Computed values

Task: estimate the r²SCAN+rVV10 result for the band of the skeletal bend at SiH bonded to two N and O (mixed with the skeletal bend at N bonded to two C, Hf and Si; one mode per cell) at the reacting site after the step Hf-O-H* + SiH(NMe2)3 → Hf-O-SiH(NMe2)2* + HNMe2 (earlier: HfCl4 binds at O-H and loses Cl as HCl, then H2O replaces the grafted group's Cl with OH, releasing HCl (three times)) on α-cristobalite SiO2(101) surface with 4.9 single silanol groups per nm² (cell covering 1.6 square nanometres) (remark: the product may have lower forms).
Answer: fraction of the band's vibrational character from the assigned motion 40 %

Task: estimate the r²SCAN result for a defect pair of an Y dopant on a Hf site and a S dopant on an O site (Y_Hf–S_O) in monoclinic HfO2 (space group P21/c) (ground-state configuration in each charge state) (remark: not checked against measurements).
Answer: lowest principal elastic dipole moment at charge -1 and E_F = E_v (positive sign: defect expands the lattice) 3.3 eV, middle of the three eigenvalues of the elastic dipole P, charge state q = -1, Fermi level pinned at the VBM, P > 0 for expansion 18.3 eV and elastic dipole tensor, max. principal value (q = -1, E_F at VBM, > 0 for expansion) 31.2 eV